First-principles data

Ba-Mg-Zn compound Ba₃Mg₄Zn₄ (space group I4̄3m, No. 217) by r2SCAN -> net spin moment 0.0 μ_B/atom
Ba-Ag-In compound Ba₄AgIn₂ (space group I4/mmm, No. 139) by r2SCAN -> net spin moment 0.0 μ_B/atom